Simulation summary

gaseous ZrF4(PH3)⁻, doublet, in loosely held pieces, anion of: tetrafluoro(phosphine)zirconium by ωB97X-D3(BJ) => zero-point energy 0.883 eV